First-principles data

compound	symmetry	case	method	remark	cell volume per atom [A^3/atom]
zinc-blende BeSe	F-43m	-1.2% biaxial strain in the (111) plane	HSE06 hybrid DFT	-	16.7
Ta1 V1	P4/mmm	superlattice, 3/3 stacking	PET-OMAD-S (machine-learned potential)	-	15.4
In4NSb3	P3m1	-	vdW-DF	-	33.5
Al1 Nb2	I4/mcm	-	HSE06 hybrid DFT	-	17.2
Al2 As3 Ga1	Pmn2$_{1}$	-	PET-OMat-S (machine-learned potential)	-	23.6
AgZnInSe3	Cm	-	DFT (PBEsol)	doubtful: it relaxed to a cell whose proportions differ from the given one's by over 8%	25.6
P4 Ta1 V1 W2	P$\bar{6}$m2	-	r2SCAN+SOC	-	14.5
Al3 Ga1 In2 P6	P1	-	DFT (PBEsol)	-	21.9